Calculated properties

## CsK2I3 (P-3m1)
PBEsol results
theoretical band gap Eg: 3.80 eV

## AuZn5(001) surface (P2_1/m), 11.3 Å film
HSEsol results
theoretical band gap Eg: 0.00 eV

## TiIrZn2 (F-43m)
HISS+SOC results
theoretical band gap Eg: 0.00 eV

## WV2O6(100) surface (P4_2/mnm), 9.3 Å film
HSE12s results
remark: doubtful: the result may owe much to the strain of another method's geometry
theoretical band gap Eg: 1.07 eV

## Sc2Pd2Sn(0001) surface (R-3m), 9.8 Å film
HSE06 results
theoretical band gap Eg: 0.00 eV

## Cu2InGaSe2Te2 (C2)
PBEsol results
theoretical band gap Eg: 0.00 eV

## TaPtZn2 (P4mm), (110) surface, 4.0 Å film
r2SCAN results
theoretical band gap Eg: 0.00 eV

## WPt5Cu4 (P4/mmm), (110) surface, 7.8 Å film
r2SCAN+SOC results
theoretical band gap Eg: 0.00 eV

## CaMgAgGa(110) surface (F-43m), 7.3 Å film
r2SCAN+SOC results
theoretical band gap Eg: 0.00 eV

## ScRh2Si(100) surface (I4/mmm), 8.2 Å film
optB88-vdW results
theoretical band gap Eg: 0.00 eV

## Ca2YZn3, slab cut parallel to the (110) plane, about 8 Å thick, with Sr for the outermost Ca
r2SCAN results
theoretical band gap Eg: 0.00 eV

## Hf3TaNi2(110) surface (Fmm2), 8.8 Å film
r2SCAN results
theoretical band gap Eg: 0.00 eV

## ScIn3AlN5(100) surface (Imm2), 3.4 Å film
HSE03 results
theoretical band gap Eg: 1.77 eV

## Fe3AlSi2 (P4/mmm)
HSE06 results
theoretical band gap Eg: 0.00 eV

## Zn4SeTe3 (Cm)
HSE06 results
theoretical band gap Eg: 1.84 eV

## Cu3Si, (0001) film, about 8 Å thick, with Pd for the outermost Cu
r2SCAN results
theoretical band gap Eg: 0.00 eV